Simulation summary

Crystal  Symmetry  System  Functional  Remark  Result
bare tetragonal W2N(001), of the β-Mo2N type  -  etch step HF(g) → F (on 1 W) + H (on 1 N) (HF splitting its H-F bond, starting over W and N), 1.46 nm² supercell  r2SCAN+rVV10  not checked against measurements; the surface is metastable, as it has a lower form  reaction energy with the separated reactants as the zero of energy -1.84 eV
initially clean Cu2O(111) with 0.8 nm⁻² of O replaced, each by 2 Cl  -  1.24 nm² supercell  rev-vdW-DF2//r2SCAN+rVV10  a rebuilt layer, which a real surface needn't reach; its electronic state is in doubt  vacuum level shift relative to the unmodified surface, referenced to the electrostatic potential deep in the slab 0.28 eV
vanadium disilicide (VSi2)  P6222, no. 180  isolated 0.74 nm thick (10-11) slab, 16 atomic planes thick, silicon outermost on each side, initially 0.60 Å from the silicon plane beneath, conduction along [1-210] at 300 K  DFT-r2SCAN  not checked against measurements; magnetic here, unlike the bulk, perhaps spuriously; functionals differ widely on its moments  ballistic conductance per unit width for a Fermi level shift of -0.2 eV 2.76 G₀/nm; ballistic conductance per unit width for a Fermi level shift of -0.1 eV 2.34 G₀/nm; ballistic conductance per unit width for a Fermi level shift of +0.1 eV 2.31 G₀/nm; ballistic conductance per unit width for a Fermi level shift of +0.2 eV 2.29 G₀/nm
reaction Ni(iPr-amd)2(g) + 3 Al(C2H5)3(g) → NiAl(s) + 2 Al(iPr-amd)(C2H5)2(g) + 5 C2H4(g) + 5/2 H2(g)  -  iPr-amd: N,N'-diisopropylacetamidinate  RPBE//rev-vdW-DF2  this method missed its lab check, putting depositions too far uphill  electronic reaction energy ΔEr -1.43 eV; free energy change of the reaction at 200 °C, 1 bar of each gas -5.40 eV; free energy change of the reaction at 300 °C, 1 bar of each gas -6.08 eV; free energy change of the reaction at 400 °C, 1 bar of each gas -6.76 eV
pristine Ag(111)  -  ordered monolayer of the carboxylic acid C12H25NO2 (R-COOH → RCOO* + ½ H2, R = 11-aminoundecyl), 2-molecule cell, 5.56 molecules/nm²  r2SCAN+rVV10 on rev-vdW-DF2 geometries  this kind of calculation missed its lab check; such changes were mostly too negative  ΔWF upon coating -0.63 eV
clean Si0.5Ge0.5(001)-2×1  -  band of the wag of SiH2 bonded to two Si (mixed with the twist of SiH2 bonded to two Si; rock of SiH3 bonded to Si; one mode per cell) at the reacting site after the step Si2H6(g) → Si2H5* + H* (at the two atoms of one dimer (bare Si and bare Si)), 2.5 nm² cell  rev-vdW-DF2  the product may have lower forms  harm. freq. 657 cm⁻¹
platinum dialuminide (PtAl2)  Fm-3m, no. 225  one C atom captured by the Al monovacancy, C surrounded by 4 Al and 1 Pt, with matrix Pt pushed off the regular sites  DFT-r2SCAN  not checked against measurements; the lowest interstitial has a host atom off its site, which may take a high barrier to reach; in the undisturbed crystal it would dissolve less, bind to vacancies more strongly and perhaps move faster  vacancy trapping energy of interstitial carbon neglecting zero-point energy (positive when trapping is favorable) 0.57 eV; binding energy Eb between the vacancy and the C interstitial (zero-point vibrations included, positive if binding is favourable) 0.56 eV
boron nitride (BN)  F-43m, no. 216  substitutional chromium on the boron site, charge -1, spin 2, about Cs symmetry, nucleus: N with 3 B at 1.50 to 1.51 Å and 1 Cr at 1.84 Å, 1.84 Å from the atom with the most spin  PBEsol on HSE06 geometries  -  a_iso(¹⁴N) -2.55 MHz; dipolar hyperfine coupling T of ¹⁴N (A∥ = A_iso + 2T) -0.44 MHz; ¹⁴N NQCC -1.39 MHz; integrated spin magnetization in the atom's Voronoi volume 0.036 electrons
reaction Hf(NH2)Cp2* → HfCp2(NH)* + H* on Hf/N-terminated HfN(100)  -  -  harmonic transition-state theory on rev-vdW-DF2  this method missed its lab check on barriers  log₁₀ of the forward rate constant kf (s⁻¹) at 200 °C 3.0; log₁₀ of the forward rate constant kf (s⁻¹) at 300 °C 4.8; log₁₀ of the forward rate constant kf (s⁻¹) at 400 °C 6.0
chemisorbed atomic O layer on the Ru(0001) surface  -  O areal density 15.7 atoms nm⁻²  rev-vdW-DF2  this method missed its lab check on pure metals  average adsorption energy per O atom relative to H2O(g) − H2(g), negative if exothermic 0.05 eV
CoSi2  Fm-3m  cleavage through a sheet of Ni on Co sites in the (111) plane, fluorite-type structure, 2.05 Ni per nm² or 1 per 4 primitive cells of the plane, neutral cell, cut between atomic planes 1.53 Å apart, with Si outermost on both sides, with Ni on the relaxed surface after cleaving  DFT-r2SCAN  -  partial charge on nickel from Bader analysis -1.00 e; shortest Ni-Si interatomic distance 2.303 angstrom; Ni height above the topmost host atom -0.66 angstrom
reaction Mo(PF3)* → Mo* + PF3* on Mo/Si-terminated tetragonal MoSi2(110)  -  -  optB88-vdW//rev-vdW-DF2  this method puts whole depositions too far uphill; a ligand is bound by another atom than usual  reaction energy at infinite separation of the adsorbed species 0.05 eV
Ru substitution for Ni at the coincidence-lattice interface between NiAl(110) and O-terminated α-quartz SiO2(0001)  -  areal solute density 1/1.74 nm⁻², commensurate 15:8 surface cells, θ = 30°, ε(SiO2) = 2.9%, 0.8%  RPBE  not checked against measurements; an idealized interface, with no sites tried inside the SiO2; the partner has distorted  lowest segregation energy, referenced to a substitutional site in bulk NiAl (negative values favour segregation) -0.34 eV
reaction between Si(CH3)2(CH2Cl)(OSiH3) and H3PO4 in aqueous solution giving Si(CH3)2(CH2Cl)(OP(O)(OH)2) and SiH3(OH)  -  undissociated solutes at 1 mol L⁻¹ in pure water, no explicit solvent molecules  LC-ωPBE-D3(BJ)/SMD//B3LYP-D4  checked against only a few measurements  reaction Gibbs energy ΔrG at 25 °C 2.3 kJ/mol
Al2SbAs  P-4m2, no. 115  substitutional silver on the aluminum site, chemically ordered alloy  r2SCAN+rVV10 with HSE06 band edges  spin-orbit coupling matters here, and is left out; less sure for a partly filled d or f shell; a charge may not be stable  transition level ε(−1/−2) measured from the VBM 1.09 eV; transition level ε(−1/−2) measured down from the CBM 0.24 eV
clean NiSi(010) (Pnma setting, b the shortest axis)  -  surface Si atom (bonded to 4 Ni and Si, and to O of the adsorbate; level with the adsorbate-free surface's top heavy atom) beside intact adsorbed dicobalt hexacarbonyl tert-butylacetylene, 0.44 nm⁻² coverage  r2SCAN+rVV10  the thin slab distorts; the surface is metastable, as it has a lower form; partly dissociated, with a bond stretched by over 18%; a bond of the surface opens  length of the shortest silicon–nickel bond 2.24 angstrom; longest Si–Ni bond length 2.35 angstrom; silicon–silicon bond length 2.59 angstrom; length of the Si-O bond to the adsorbed species 1.78 angstrom